Simulation summary

1. Ti8Ga4N (P4/mmm), face: (0 0 1): DFT-r2SCAN weighted surface energy of the Wulff shape 1.97 J m⁻², Wulff area fraction of the main facet family 28 %, flatness of the equilibrium crystal habit 1, elongation ratio of the Wulff shape 1.01, sphericity (Wulff construction) 0.94, formation energy of a 5 nm nanoparticle -0.456 eV atom⁻¹